Calculated properties

Within LDA, Rb<sub>4</sub>STe [R-3m, no. 166] is found to have a ΔH<sub>f</sub> of -1.17 eV atom⁻¹.
YScGaN3 [P3m1] (+1.5% biaxial strain in the (0001) plane) was studied in PBEsol0, where its computed band gap E<sub>g</sub> equals 2.57 eV.
Within PET-OMat-S (machine-learned potential), Ti<sub>3</sub>V<sub>3</sub>C<sub>2</sub>N<sub>4</sub> [C2/m, no. 12] (biaxially strained by -1.2% in the (001) plane) is found to have a volume of 9.2 Å3/atom.
gamma-GaSe (biaxially strained by -1% in the (0001) plane) was studied in PBE+D3(BJ), where its unit cell dimension a equals 3.742 Å, its c-axis lattice parameter equals 23.95 Å, its mass per unit volume equals 5.101 g/cm^3, its ⟨d<sub>NN</sub>⟩ equals 2.461 Å, its shortest Ga–X distance (X in the first shell) equals 2.449 Å and its d<sub>max</sub> from Ga to its first coordination shell equals 2.473 Å. Experiment gives unstrained GaSe (hexagonal) a density of 5.03 g/cm³ (300 K). Experiment gives unstrained GaSe (γ, R3m) a = 3.755, c = 23.92 Å.